ωB97M-V//ωB97X-D3(BJ) gives the gas-phase EI fragmentation GeH(SiH₃) + e⁻ → [Ge(SiH₃)]⁺ + H + 2e⁻ (remark: not checked against measurements) a 0 K thermochemical threshold energy of 10.32 eV.
ωB97M-V//ωB97X-D3(BJ) predicts that the gas-phase dissociative electron attachment e⁻ + NiPr → iPr⁻ + N (parent molecule: isopropylnitrene) (remark: not checked against measurements) has a 0 K thermochemical threshold energy of 3.43 eV.